Computed values

r2SCAN+rVV10 with HSE06 band edges run on Os(0001) deposited on tetragonal zirconia-structured ZrO2(101) finished: n-type barrier height = 2.13 eV
r2SCAN+rVV10 with HSE06 band edges run on Au(001) deposited on corundum-structured Ga2O3(01−12) finished: n-type barrier height = 1.67 eV [experiment: Au on Ga2O3 (β): Schottky barrier for electrons = 1.38 eV (I-V)]
r2SCAN+rVV10 with HSE06 band edges run on marcasite-type NiSb2(101) deposited on tetragonal GeO2(100) (remark: this method failed a lab check: a barrier's change between two metals on one substrate) finished: n-type barrier height = 0.245 eV, p-type barrier height = 3.50 eV
r2SCAN+rVV10 with HSE06 band edges run on hexagonal Cd(0001) deposited on antifluorite Na2O(111), lattice match 2 (remark: this method failed a lab check: a barrier's change between two metals on one substrate) finished: n-type barrier height = 1.44 eV, p-type barrier height = 2.15 eV
r2SCAN with HSE06 band edges run on Nb deposited on CdS(000-1) (remark: this method failed a lab check: a barrier's change between two contacts on one III–V crystal; this method failed a lab check: a barrier's change between two nitrides or other such compounds on Si or Ge) finished: n-type barrier height = 0.216 eV, p-type barrier height = 1.95 eV
r2SCAN+rVV10 with HSE06 band edges run on 1L-GaS contacted by AuAl2(111) (remark: this method failed a lab check: a barrier's change between two contacts, against spectra) finished: n-type barrier height = 0.589 eV, p-type barrier height = 2.69 eV
r2SCAN+rVV10 with HSE06 band edges run on B2 VTc(100) deposited on monoclinic Ga2Se3(010) (remark: this method failed a lab check: a barrier's change between two metals on one substrate) finished: n-type barrier height = 0.709 eV, p-type barrier height = 1.35 eV
r2SCAN+rVV10 with HSE06 band edges run on Mo(110) deposited on baddeleyite-structured HfO2(−111) finished: n-type barrier height = 1.82 eV
r2SCAN+rVV10 with HSE06 band edges run on P4/nmm Ta2Se(001) on P4/ncc Sr3SiO5(101) (remark: this method failed a lab check: a barrier's change between two metals on one substrate) finished: n-type barrier height = 3.02 eV, p-type barrier height = 2.59 eV
r2SCAN+rVV10 with HSE06 band edges run on 1L-GaS contacted by Mg(0001) (remark: this method failed a lab check: a barrier's change between two contacts, against spectra) finished: n-type barrier height = 0.432 eV, p-type barrier height = 2.84 eV
r2SCAN+rVV10 with HSE06 band edges run on monolayer PdSe2 on Ti(10-10) (remark: the sheet didn't stay whole; this method failed a lab check: a barrier's change between two contacts, against spectra) finished: n-type barrier height = 1.29 eV, p-type barrier height = 0.951 eV
r2SCAN+rVV10 with HSE06 band edges run on tetragonal TiAl(101) deposited on orthorhombic Si2N2O(010), lattice match 2 (remark: this method failed a lab check: a barrier's change between two metals on one substrate) finished: n-type barrier height = 3.25 eV, p-type barrier height = 3.40 eV
r2SCAN+rVV10 with HSE06 band edges run on hexagonal Tm(10-10) deposited on tetragonal BaMoO4(101) (remark: this method failed a lab check: a barrier's change between two metals on one substrate; 4f levels left out) finished: n-type barrier height = 0.619 eV, p-type barrier height = 4.91 eV
r2SCAN with HSE06 band edges run on TiSi2 deposited on GaSb(001) (remark: this method failed a lab check: a barrier's change between two contacts on one III–V crystal; this method failed a lab check: a barrier's change between two nitrides or other such compounds on Si or Ge) finished: n-type barrier height = 0.334 eV, p-type barrier height = 0.203 eV
r2SCAN+rVV10 with HSE06 band edges run on fcc Ag(100) deposited on cubic RbF(100), lattice match 2 (remark: this method failed a lab check: a barrier's change between two metals on one substrate) finished: n-type barrier height = 3.20 eV, p-type barrier height = 4.55 eV
r2SCAN with HSE06 band edges run on Yb on Ge(110) finished: n-type barrier height = 0.506 eV, p-type barrier height = 0.147 eV
r2SCAN+rVV10 with HSE06 band edges run on fcc Cu(111) deposited on cubic SiC2N4(111) (remark: this method failed a lab check: a barrier's change between two metals on one substrate) finished: n-type barrier height = 2.69 eV, p-type barrier height = 2.87 eV
r2SCAN+rVV10 with HSE06 band edges run on monolayer phosphorene on TiSe2 (remark: this method failed a lab check: a barrier's change between two contacts, against spectra) finished: n-type barrier height = 1.26 eV, p-type barrier height = 0.256 eV
r2SCAN+rVV10 with HSE06 band edges run on fcc Cu(111) deposited on orthorhombic Mg2SiO4(100) (remark: this method failed a lab check: a barrier's change between two metals on one substrate) finished: n-type barrier height = 3.47 eV, p-type barrier height = 3.31 eV
r2SCAN+rVV10 with HSE06 band edges run on 1L-ZrNCl contacted by Ru(0001) (remark: this method failed a lab check: a barrier's change between two contacts, against spectra) finished: n-type barrier height = 0.0339 eV, p-type barrier height = 2.85 eV
r2SCAN+rVV10 with HSE06 band edges run on Fm-3m Al(110) on Pnma PbBi2S4(001), fit 3 (remark: this method failed a lab check: a barrier's change between two metals on one substrate) finished: n-type barrier height = -0.0985 eV, p-type barrier height = 1.38 eV
r2SCAN+rVV10 with HSE06 band edges run on fcc Au(110) deposited on rhombohedral SrCN2(01-12) (remark: this method failed a lab check: a barrier's change between two metals on one substrate) finished: n-type barrier height = 2.63 eV, p-type barrier height = 1.78 eV
r2SCAN+rVV10 with HSE06 band edges run on I41/amd Sn(100) on Pnma LaLuO3(100) (remark: this method failed a lab check: a barrier's change between two metals on one substrate) finished: n-type barrier height = 2.99 eV, p-type barrier height = 3.56 eV
r2SCAN+rVV10 with HSE06 band edges run on monolayer MoS2 on Ti2CCl2 (remark: this method failed a lab check: a barrier's change between two contacts, against spectra) finished: n-type barrier height = 0.562 eV, p-type barrier height = 1.52 eV